Computed values

compound  symmetry  method  result
LaGaN  Cmcm  r2SCAN meta-GGA  CIELAB lightness 63; a* 10; color parameter b* 5; C* (CIELAB color) 11
HfZrZn4  Immm  r2SCAN meta-GGA  closest Zn–Zn contact distance 2.47 Å; nearest-neighbour Hf–Zn distance 2.91 Å; nearest-neighbour Zr–Zn distance 2.91 Å